Computed values

According to LC-ωPBE-D3(BJ)/SMD//B3LYP-D4, the aqueous cleavage of the B-O bond of B(OH)2-OPO(OH)2 (a cluster model of borophosphosilicate glass) by F⁻ (3 further explicit waters, etchant at 1 mol/L, associative path) (remark: this method missed its lab check) has a ΔG‡ at 25 °C (maximum rise in G from the reactants or any prior minimum) of 38.6 kJ/mol and a base-10 logarithm of the per-bond Eyring rate in s⁻¹ at 25 °C and an etchant concentration of 1 mol L⁻¹ of 6.0. At the ωB97M-V/C-PCM//B3LYP-D4 level, neutral Ge–O bond hydrolysis in Ge(OH)3–OGeH3 (GeO2 cluster model) in water (3 further explicit waters, in pure water, associative path) (remark: this method missed its lab check) shows a ΔG‡ at 25 °C (maximum rise in G from the reactants or any prior minimum) of 70.1 kJ/mol and a common logarithm of the transition-state theory (TST) rate per bond per second in pure water at 25 °C of 0.5. At the r2SCAN-D4/SMD//B3LYP-D4 level, NH4⁺-assisted Hf–O cleavage by aqueous HF2⁻ in the Hf(OH)3-OHf(OH)3 model of HfO2 (3 further explicit waters, etchant at 1 mol/L, its parts already together, a path on which the metal first binds the new group) (remark: this method missed its lab check; the metal has fewer neighbors than in many solids, so may react far more easily than its film; the metal may hold too few waters; ωB97M-V's barriers on metals are below measured ones; forms with a further bridge, which can be much lower, were left out) shows a Gibbs energy of activation at 25 °C taken as the largest increase from the reactants or any preceding minimum on or off the reaction path of 79.3 kJ/mol and a log10 of the Eyring rate constant per bond (s⁻¹) at 25 °C and 1 M preassociated etchant of -1.1. According to ωB97M-V/SMD//B3LYP-D4, H2F3⁻-mediated cleavage of the Si-O bond of Si(OH)3-OH in water (3 further explicit waters, etchant at 1 mol/L, associative path) (remark: this method missed its lab check) has a ΔG‡ at 25 °C (maximum rise in G from the reactants or any prior minimum) of 45.7 kJ/mol, a base-10 logarithm of the per-bond Eyring rate in s⁻¹ at 25 °C and an etchant concentration of 1 mol L⁻¹ of 4.8 and a dilute-limit log k at 25 °C (k = second-order Eyring rate constant per bond in M⁻¹ s⁻¹) of 4.8. At the r2SCAN-D4/SMD//B3LYP-D4 level, the H2SO4-assisted Si-O hydrolysis step in aqueous etching of SiO2 (modeled by the Si(OSiH3)(OH)2-OSiH3 cluster) (3 further explicit waters, etchant at 1 mol/L, its parts already together, associative path) (remark: this method missed its lab check) shows a ΔG‡ at 25 °C (maximum rise in G from the reactants or any prior minimum) of 70.3 kJ/mol and a log10 of the Eyring rate constant per bond (s⁻¹) at 25 °C and 1 M preassociated etchant of 0.5. At the PBE0-D3(BJ)/SMD//B3LYP-D4 level, the aqueous cleavage of the Ge-Sn bond of GeH2(OH)-SnH3 (a cluster model of GeSn) by water (3 further explicit waters, in pure water, direct path with no adduct) (remark: this method missed its lab check) shows a ΔG‡ at 25 °C (maximum rise in G from the reactants or any prior minimum) of 115.6 kJ/mol and a common logarithm of the transition-state theory (TST) rate per bond per second in pure water at 25 °C of -7.5. According to ωB97M-V/SMD//B3LYP-D4, the aqueous hydrolysis of the germanium model compound Ge(GeH3)3-GeH3 at the Ge-Ge bond (3 further explicit waters, in pure water, direct path with no adduct) (remark: this method missed its lab check; rough, as its top isn't a saddle; ωB97M-V's barriers for Ge and SiGe are far above those from measured etch rates) has a ΔG‡ at 25 °C (maximum rise in G from the reactants or any prior minimum) of 184.3 kJ/mol and a common logarithm of the transition-state theory (TST) rate per bond per second in pure water at 25 °C of -19.5. According to r2SCAN-D4/SMD//B3LYP-D4, the aqueous scission of the germanium–oxygen bond in GeF3-OGe(OH)3 (a molecular model for GeO2) by HF in the presence of H3O⁺ (3 further explicit waters, etchant at 1 mol/L, its parts already together, associative path) (remark: this method missed its lab check) has a ΔG‡ at 25 °C (maximum rise in G from the reactants or any prior minimum) of 39.3 kJ/mol and a log10 of the Eyring rate constant per bond (s⁻¹) at 25 °C and 1 M preassociated etchant of 5.9. At the PBE0-D3(BJ)/SMD//B3LYP-D4 level, aqueous-phase silicon–oxygen bond cleavage by HF with participation of H3O⁺ in hydrogen silsesquioxane modeled as the SiH(OSiH3)2–OSiH3 cluster (3 further explicit waters, etchant at 1 mol/L, its parts already together, an alternative to the lowest path found, associative path) (remark: this method missed its lab check) shows a ΔG‡ at 25 °C (maximum rise in G from the reactants or any prior minimum) of 81.3 kJ/mol. At the ωB97M-V/C-PCM//B3LYP-D4 level, Si–N bond cleavage by aqueous H2F3⁻ in the silicon nitride cluster model Si(NHSiH3)2(OH)-NHSiH3 (3 further explicit waters, etchant at 1 mol/L, associative path) (remark: this method missed its lab check; ωB97M-V's Si-N barriers are far below those from measured etch rates) shows a ΔG‡ at 25 °C (maximum rise in G from the reactants or any prior minimum) of 58.1 kJ/mol and a base-10 logarithm of the per-bond Eyring rate in s⁻¹ at 25 °C and an etchant concentration of 1 mol L⁻¹ of 2.6. According to PBE0-D3(BJ)/SMD//B3LYP-D4, the cleavage of the Si–H bond in SiH(SiH3)2-H (Si cluster model) by aqueous HF2⁻ (6 further explicit waters, etchant at 1 mol/L, associative path) (remark: this method missed its lab check) has a ΔG‡ at 25 °C (maximum rise in G from the reactants or any prior minimum) of 83.0 kJ/mol and a base-10 logarithm of the per-bond Eyring rate in s⁻¹ at 25 °C and an etchant concentration of 1 mol L⁻¹ of -1.7. At the r2SCAN-D4/SMD//B3LYP-D4 level, the aqueous cleavage of the Ti-N bond of Ti(OOH)(OH)2-NHTi(OH)3 (a cluster model of titanium nitride in peroxide) by HO2⁻ (keeping its O-O bond) (3 further explicit waters, etchant at 1 mol/L, a path on which the metal first binds the new group) (remark: this method missed its lab check; the metal has fewer neighbors than in many solids, so may react far more easily than its film; the metal may hold too few waters; ωB97M-V's barriers on metals are below measured ones; forms with a further bridge, which can be much lower, were left out) shows a ΔG‡ at 25 °C (maximum rise in G from the reactants or any prior minimum) of 22.7 kJ/mol and a base-10 logarithm of the per-bond Eyring rate in s⁻¹ at 25 °C and an etchant concentration of 1 mol L⁻¹ of 8.8. According to ωB97M-V/C-PCM//B3LYP-D4, the aqueous cleavage of the B-O bond of [B(OH)3-OSiH3]⁻ (a cluster model of borosilicate glass) by HF with H3O⁺ (3 further explicit waters, etchant at 1 mol/L, its parts already together, dissociative path) (remark: this method missed its lab check) has a ΔG‡ at 25 °C (maximum rise in G from the reactants or any prior minimum) of 37.5 kJ/mol and a log10 of the Eyring rate constant per bond (s⁻¹) at 25 °C and 1 M preassociated etchant of 6.2. At the LC-ωPBE-D3(BJ)/SMD//B3LYP-D4 level, the aqueous oxidation of the Si-H bond of Si(SiH3)(CH3)(OH)-H (a cluster model of silicon with carbon) by peracetic acid (3 further explicit waters, etchant at 1 mol/L, multistep oxidation) (remark: this method missed its lab check; a lower path may exist) shows a ΔG‡ at 25 °C (maximum rise in G from the reactants or any prior minimum) of 138.9 kJ/mol and a base-10 logarithm of the per-bond Eyring rate in s⁻¹ at 25 °C and an etchant concentration of 1 mol L⁻¹ of -11.5. According to PBE0-D3(BJ)/SMD//B3LYP-D4, aqueous Ge–H oxidation of Ge, modeled by the cluster GeH(GeH3)F-H, with HO2⁻ as the oxidizing agent (3 further explicit waters, etchant at 1 mol/L, multistep oxidation) (remark: this method missed its lab check; ωB97M-V's barriers for Ge and SiGe are far above those from measured etch rates) has a ΔG‡ at 25 °C (maximum rise in G from the reactants or any prior minimum) of 100.2 kJ/mol and a base-10 logarithm of the per-bond Eyring rate in s⁻¹ at 25 °C and an etchant concentration of 1 mol L⁻¹ of -4.8. At the r2SCAN-D4/SMD//B3LYP-D4 level, the aqueous cleavage of the Si-O bond of SiH(OSiH3)2-OSiH3 (a cluster model of hydrogen silsesquioxane) by water (helped by H3PO4) (3 further explicit waters, etchant at 1 mol/L, associative path) (remark: this method missed its lab check) shows a ΔG‡ at 25 °C (maximum rise in G from the reactants or any prior minimum) of 69.3 kJ/mol and a base-10 logarithm of the per-bond Eyring rate in s⁻¹ at 25 °C and an etchant concentration of 1 mol L⁻¹ of 0.7.